DFT results

Within r²SCAN, tetragonal Ta4ZnB (P4/mcc) is found to have a density of states at the Fermi level of 0.49 per eV per atom. Within r²SCAN, tetragonal YNi2Zn9 (I4_1/amd) is found to have a density of states at the Fermi level of 0.56 per eV per atom.